DFT results

W3Pb [Pm-3n]; r2SCAN; VRH Poisson's ratio 0.333; longitudinal sound velocity v_l (polycrystalline) 4.508 km/s; v_t (polycrystal) 2.257 km/s; elastic-constant Debye temperature T_D 291.3 K
lanthanum hexaboride [Pm-3m]; r2SCAN; VRH Poisson's ratio 0.192; longitudinal sound velocity v_l (polycrystalline) 8.810 km/s; v_t (polycrystal) 5.441 km/s; elastic-constant Debye temperature T_D 823.2 K [observed: Poisson's ratio 0.2, Debye temperature 710 K (diffraction, x-ray)]
cubic CsHgCl3 [Pm-3m]; PBEsol; VRH Poisson's ratio 0.343; longitudinal sound velocity v_l (polycrystalline) 3.204 km/s; v_t (polycrystal) 1.566 km/s; elastic-constant Debye temperature T_D 169.7 K
Ti3ZrO [Pm-3m]; vdW-DF2; VRH Poisson's ratio 0.310; longitudinal sound velocity v_l (polycrystalline) 6.256 km/s; v_t (polycrystal) 3.285 km/s; elastic-constant Debye temperature T_D 432.2 K
vacancy-ordered double perovskite cesium hexachlorostannate; r2SCAN; VRH Poisson's ratio 0.270; longitudinal sound velocity v_l (polycrystalline) 2.421 km/s; v_t (polycrystal) 1.359 km/s; elastic-constant Debye temperature T_D 142.2 K
NbMnRhAl [F-43m]; PBEsol; VRH Poisson's ratio 0.296; longitudinal sound velocity v_l (polycrystalline) 6.629 km/s; v_t (polycrystal) 3.570 km/s; elastic-constant Debye temperature T_D 495.6 K
Ba4AsTe3 [Pm-3m]; r2SCAN; VRH Poisson's ratio 0.280; longitudinal sound velocity v_l (polycrystalline) 3.279 km/s; v_t (polycrystal) 1.812 km/s; elastic-constant Debye temperature T_D 172.1 K
HfPdMnGa [F-43m]; HSE06; VRH Poisson's ratio 0.267; longitudinal sound velocity v_l (polycrystalline) 5.126 km/s; v_t (polycrystal) 2.889 km/s; elastic-constant Debye temperature T_D 387.4 K
MgSnBr6 [R-3]; r2SCAN (remark: doubtful: two programs disagree under PBEsol); VRH Poisson's ratio 0.234
Ga2RuIr [Fm-3m]; r2SCAN; VRH Poisson's ratio 0.301; longitudinal sound velocity v_l (polycrystalline) 5.396 km/s; v_t (polycrystal) 2.879 km/s; elastic-constant Debye temperature T_D 401.3 K
TaRu4Au [F-43m]; PBEsol; VRH Poisson's ratio 0.374; longitudinal sound velocity v_l (polycrystalline) 5.100 km/s; v_t (polycrystal) 2.285 km/s; elastic-constant Debye temperature T_D 310.7 K
BiInF6 [R-3]; r2SCAN (remark: doubtful: two programs disagree under PBEsol); VRH Poisson's ratio 0.161
Sr2CoNbO6 [Fm-3m]; PBEsol; VRH Poisson's ratio 0.257; longitudinal sound velocity v_l (polycrystalline) 7.408 km/s; v_t (polycrystal) 4.236 km/s; elastic-constant Debye temperature T_D 620.9 K
Na9PTe3 [Pm-3m]; PBEsol; VRH Poisson's ratio 0.245; longitudinal sound velocity v_l (polycrystalline) 3.780 km/s; v_t (polycrystal) 2.198 km/s; elastic-constant Debye temperature T_D 238.1 K
CaLu2O4 [Fd-3m]; r2SCAN; VRH Poisson's ratio 0.325; longitudinal sound velocity v_l (polycrystalline) 5.258 km/s; v_t (polycrystal) 2.678 km/s; elastic-constant Debye temperature T_D 362.7 K
rock-salt CsH [Fm-3m]; PBEsol; VRH Poisson's ratio 0.203; longitudinal sound velocity v_l (polycrystalline) 2.348 km/s; v_t (polycrystal) 1.434 km/s; elastic-constant Debye temperature T_D 150.9 K
AlAs [Pa-3]; r2SCAN; VRH Poisson's ratio 0.221; Vickers hardness predicted by an empirical model 7.624 GPa; longitudinal sound velocity v_l (polycrystalline) 5.936 km/s; v_t (polycrystal) 3.552 km/s; elastic-constant Debye temperature T_D 423.2 K [observed: AlAs (F-43m): longitudinal speed of sound 5.7 km/s (approximate, derived from GaAs/AlAs superlattice line frequencies with elastic model, along growth axis, Raman folded acoustic phonons); AlAs (cubic, F-43m): Debye temperature 417 K (300 K); AlAs (zincblende, F-43m): Poisson's ratio 0.3, Vickers hardness 5 GPa]
NaTlGeF6 [F-43m]; PBEsol; VRH Poisson's ratio 0.316; longitudinal sound velocity v_l (polycrystalline) 3.413 km/s; v_t (polycrystal) 1.770 km/s; elastic-constant Debye temperature T_D 235.3 K
CoPSe [P213], on the lattice of CoPS; r2SCAN; VRH Poisson's ratio 0.225; longitudinal sound velocity v_l (polycrystalline) 7.759 km/s; v_t (polycrystal) 4.620 km/s; elastic-constant Debye temperature T_D 645.5 K
Hf3Sn [Pm-3n]; PBEsol; VRH Poisson's ratio 0.342; longitudinal sound velocity v_l (polycrystalline) 3.693 km/s; v_t (polycrystal) 1.811 km/s; elastic-constant Debye temperature T_D 219.6 K
Na9NTe3 [Pm-3m]; PBEsol+D3(BJ); VRH Poisson's ratio 0.249; longitudinal sound velocity v_l (polycrystalline) 3.882 km/s; v_t (polycrystal) 2.244 km/s; elastic-constant Debye temperature T_D 257.6 K
cubic perovskite BaMoO3; r2SCAN; VRH Poisson's ratio 0.292; longitudinal sound velocity v_l (polycrystalline) 6.721 km/s; v_t (polycrystal) 3.641 km/s; elastic-constant Debye temperature T_D 511.7 K
CoPtAgCu [Pmm2]; PBEsol; VRH Poisson's ratio 0.367; longitudinal sound velocity v_l (polycrystalline) 4.434 km/s; v_t (polycrystal) 2.031 km/s; elastic-constant Debye temperature T_D 285.4 K
Pt2CuAl4 [I4/mmm], at the lattice parameters of Co2CuAl4; PBEsol; VRH Poisson's ratio 0.334; longitudinal sound velocity v_l (polycrystalline) 5.629 km/s; v_t (polycrystal) 2.813 km/s; elastic-constant Debye temperature T_D 396.4 K